Task: estimate the r2SCAN result for IrCuBe2(111) surface (Fm-3m, No. 225).
Answer: vacuum work function 4.65 eV

Task: estimate the r2SCAN result for TiAg2Au (P2/m, No. 10).
Answer: ρ 11.16 g cm⁻³, cohesive energy (E_coh) 3.65 eV per atom and N(EF) 0.477 per eV per atom

Task: estimate the r²SCAN+rVV10 result for the (20-1) surface of Ba6AgS5 (C2/m).
Answer: E_surf 0.68 J/m²

Task: estimate the r2SCAN result for BiRe2O6 (C2/c).
Answer: formation energy from the elements -1.61 eV per atom

Task: estimate the r2SCAN result for ZrHgCd (Pnma, No. 62).
Answer: B0 89 GPa

Q: What does r²SCAN+rVV10 give for AsS2(10-1) surface (P21, No. 4)?
A: The ionisation energy is 5.71 eV.

Q: What does HSE06 give for NaLa23V7O44(PO4) (P1, No. 1)?
A: The formation energy from the elements is -3.29 eV per atom.

Q: What does r2SCAN give for ordered In0.5Ga0.5N (P-4, No. 81)?
A: The formation energy from the elements is -0.33 eV per atom.